DFT results

1. hydroxylated ZrO₂(1̄11) in the monoclinic phase, with 4.5 bridging OH/nm², reaction Zr(NMe2)4 → Zr(NMe2)3* + NMe2* (Zr(NMe2)4 = tetrakis(dimethylamido)zirconium) at a full inhibitor layer of butanethiol (bound by BuSH + OH* → C4H9S* + H2O; 3.0 per nm²), less one molecule per cell,, 1.33 nm² cell: rev-vdW-DF2//r2SCAN+rVV10 (remark: not checked against measurements; a lower path may exist; the top may be a constrained point on the way into the layer; the top of the way in, as none of the reaction's own was located) transition-state energy relative to the separated reactants -0.56 eV, E_TS(inhibited) − E_TS(uninhibited), each at its best site 0.49 eV
2. amorphous HfO2 with 6.7 OH per nm², reaction O-H* + ZnEt2 → O-ZnEt* + C2H6 (ZnEt2 = diethylzinc) at a full inhibitor layer of butanethiol (bound by BuSH + OH* → C4H9S* + H2O; 3.3 per nm²), less one molecule per cell,, 1.19 nm² cell: optB88-vdW//r2SCAN+rVV10 (remark: not checked against measurements; one patch of a glass that a learned potential made) transition-state energy relative to the separated reactants -0.18 eV, activation barrier relative to the adsorbed state 0.61 eV, E_TS(inhibited) − E_TS(uninhibited), each at its best site 0.13 eV, ΔE_rxn (separated reactants → adsorbed products) -2.08 eV, ΔE_r for non-interacting reactants going to non-interacting products -1.62 eV
3. clean TiN(100), reaction Si2Cl6 → SiCl3* + SiCl3* at a full inhibitor layer of butanethiol (bound by BuSH → C4H9S* + ½ H2; 5.6 per nm²), less one molecule per cell,, 1.78 nm² cell: rev-vdW-DF2//r2SCAN+rVV10 (remark: not checked against measurements; from a constrained structure, not a true saddle; the reference layer relaxed to a lower form) transition-state energy relative to the separated reactants 3.04 eV, activation barrier relative to the adsorbed state 3.45 eV, E_TS(inhibited) − E_TS(uninhibited), each at its best site 5.33 eV
4. bare cobalt(0001), reaction MoO2Cl2 → MoO2Cl* + Cl* at a full inhibitor layer of butylphosphonic acid (bound by BuPO3H2 → PC4H10O3* + ½ H2; 5.4 per nm²), 1.47 nm² cell: r2SCAN+rVV10 (remark: not checked against measurements; from a constrained structure, not a true saddle; the inhibitors move aside, over an unknown barrier; the top may be a constrained point on the way into the layer) transition-state energy relative to the separated reactants 2.36 eV
5. bare W(110), reaction [C4H9S]* + Si(OH)(OtBu)3 → OH* + [C4H9S]Si(OtBu)3 (Si(OH)(OtBu)3 = tris(tert-butoxy)(hydroxy)silane) at a full inhibitor layer of butanethiol (bound by BuSH → C4H9S* + ½ H2; 6.1 per nm²), less one molecule per cell,, 1.48 nm² cell: r2SCAN+rVV10 (remark: not checked against measurements; a surface atom is drawn up, over an unknown barrier; an inhibitor lifts off the surface, over an unknown barrier; from a constrained structure, not a true saddle; the reference layer relaxed to a lower form) transition-state energy relative to the separated reactants 8.60 eV, activation barrier relative to the adsorbed state 9.35 eV
6. clean NiAl(110), reaction Ru(EtCp)2 → C14H17Ru* + H* (by C-H scission; Ru(EtCp)2 = bis(ethylcyclopentadienyl)ruthenium) at a full inhibitor layer of butanethiol (bound by BuSH → C4H9S* + ½ H2; 6.5 per nm²), less one molecule per cell,, 0.92 nm² cell: rev-vdW-DF2//r2SCAN+rVV10 (remark: not checked against measurements; a higher saddle may lie on the way; a lower path may exist; the reference layer relaxed to a lower form) transition-state energy relative to the separated reactants 3.34 eV, activation barrier relative to the adsorbed state 4.06 eV, E_TS(inhibited) − E_TS(uninhibited), each at its best site 3.32 eV
7. Si(100)-(2×1), with one NH2 and one H on each dimer, and every NH2 on the same side of the row, reaction N-H* + RuO4 → N-RuO3(OH)*, 1.18 nm² cell: HSE06-D3(BJ)//r2SCAN+rVV10 (remark: r2SCAN+rVV10 missed its lab check on barriers) transition-state energy relative to the separated reactants 0.32 eV
8. Si₀.₅Ge₀.₅(100) terminated with OH on the Si atom and H on the Ge atom of every dimer, on alternate sides of the row, reaction O-[C3H9Si]* + Ru(EtCp)2 → O-Ru(EtCp)* + [C3H9Si]EtCp (Ru(EtCp)2 = bis(ethylcyclopentadienyl)ruthenium) at a full inhibitor layer of (dimethylamino)trimethylsilane (bound by SiMe3(NMe2) + H* → SiC3H9* + C2H7N; 3.3 per nm²), 1.22 nm² cell: r2SCAN+rVV10 (remark: not checked against measurements; from a constrained structure, not a true saddle; one random arrangement of the alloy) transition-state energy relative to the separated reactants 6.13 eV, activation barrier relative to the adsorbed state 6.70 eV
9. amorphous SiO₂ with 4.1×10¹⁴ OH/cm², reaction O-[C3H9Si]* + GaCl3 → O-GaCl2* + [C3H9Si]Cl at a full inhibitor layer of (dimethylamino)trimethylsilane (bound by SiMe3(NMe2) + H* → SiC3H9* + C2H7N; 2.8 per nm²), less one molecule per cell,, 1.45 nm² cell: optB88-vdW//r2SCAN+rVV10 (remark: not checked against measurements; one patch of a glass that a learned potential made; the slab has a lower form) transition-state energy relative to the separated reactants 0.46 eV, activation barrier relative to the adsorbed state 1.52 eV, ΔE_rxn (separated reactants → adsorbed products) -0.34 eV, ΔE_r for non-interacting reactants going to non-interacting products 0.15 eV
10. bare ruthenium(0001), reaction Al(iBu)3 → Al(iBu)2* + iBu* (Al(iBu)3 = triisobutylaluminium) at a full inhibitor layer of (dimethylamino)trimethylsilane (bound by SiMe3(NMe2) → SiC5H14N* + ½ H2; 1.9 per nm²), less one molecule per cell,, 1.57 nm² cell: rev-vdW-DF2//r2SCAN+rVV10 (remark: not checked against measurements; from a constrained structure, not a true saddle) transition-state energy relative to the separated reactants -1.97 eV
11. amorphous WO3 with 4.1 OH per nm² (a model of tungsten's native oxide), carrying the product of O-H* + Mo(MeCp)(CO)2(NO) → O-Mo(CO)2(NO)* + MeCpH, reaction Mo(CO)2(NO)* + H2 → MoH(CO)2(NO)* + H* (with that H on an atom that held the fragment), 1.46 nm² cell: optB88-vdW//r2SCAN+rVV10 (remark: not checked against measurements; a lower path may exist; one patch of a glass that a learned potential made; the path was followed in a higher electronic state; the precursor's own reaction is doubtful) transition-state energy relative to the separated reactants 1.21 eV
12. bare molybdenum(110), reaction Mo(CO)6 → Mo(CO)5* + CO* at a full inhibitor layer of octylphosphonic acid (bound by OctPO3H2 → PC8H18O3* + ½ H2; 5.9 per nm²), less one molecule per cell,, 1.54 nm² cell: r2SCAN+rVV10 (remark: not checked against measurements; other bonds change too; the inhibitors move aside, over an unknown barrier; the reference layer relaxed to a lower form; the top may be a constrained point on the way into the layer) transition-state energy relative to the separated reactants 3.30 eV, E_TS(inhibited) − E_TS(uninhibited), each at its best site 8.61 eV
13. bare CoSi2(111), ending in a Si-Co-Si trilayer, reaction [C4H9S]* + Hf(NMe2)4 → NMe2* + [C4H9S]Hf(NMe2)3 (Hf(NMe2)4 = tetrakis(dimethylamido)hafnium) at a full inhibitor layer of butanethiol (bound by BuSH → C4H9S* + H*; 3.6 per nm²), less one molecule per cell,, 1.10 nm² cell: optB88-vdW//r2SCAN+rVV10 (remark: not checked against measurements) transition-state energy relative to the separated reactants 0.31 eV, activation barrier relative to the adsorbed state 1.70 eV, ΔE_rxn (separated reactants → adsorbed products) 0.27 eV, ΔE_r for non-interacting reactants going to non-interacting products 0.47 eV
14. bare copper(111), reaction Ru(EtCp)2 → C14H17Ru* + H* (by C-H scission; Ru(EtCp)2 = bis(ethylcyclopentadienyl)ruthenium) at a full inhibitor layer of butanoic acid (bound by nPrCOOH → C4H7O2* + ½ H2; 6.1 per nm²), 1.48 nm² cell: optB88-vdW//r2SCAN+rVV10 (remark: not checked against measurements; a surface atom is drawn up, over an unknown barrier; from a constrained structure, not a true saddle) transition-state energy relative to the separated reactants 3.29 eV, activation barrier relative to the adsorbed state 3.96 eV, E_TS(inhibited) − E_TS(uninhibited), each at its best site 3.12 eV
15. NH₂/NH-terminated amorphous Si₃N₄ (4.3 NH₂/nm², 4.3 NH/nm²), reaction N-H* + MoO2Cl2 → N-MoO2Cl* + HCl at a full inhibitor layer of octylphosphonic acid (bound by OctPO3H2 + NH2* → PC8H18O3* + NH3; 4.3 per nm²), less one molecule per cell,, 1.16 nm² cell: optB88-vdW//r2SCAN+rVV10 (remark: not checked against measurements; an unconfirmed saddle; its edge-sharing tetrahedra may be unusually reactive; one patch of a glass that a learned potential made; the reference layer relaxed to a lower form; the slab has a lower form) transition-state energy relative to the separated reactants 0.86 eV, activation barrier relative to the adsorbed state 1.52 eV
16. bare rhodium(111), reaction MoCl5 → MoCl4* + Cl* at a full inhibitor layer of butanethiol (bound by BuSH → C4H9S* + ½ H2; 7.0 per nm²), less one molecule per cell,, 0.99 nm² cell: rev-vdW-DF2//r2SCAN+rVV10 (remark: not checked against measurements; an inhibitor lifts off the surface, over an unknown barrier; includes a rearrangement of the surface; its electronic state is in doubt; r2SCAN+rVV10's magnetism here may be an artefact; the inhibitors move aside, over an unknown barrier; the reference layer relaxed to a lower form; the top may be a constrained point on the way into the layer) transition-state energy relative to the separated reactants 2.47 eV, E_TS(inhibited) − E_TS(uninhibited), each at its best site 6.64 eV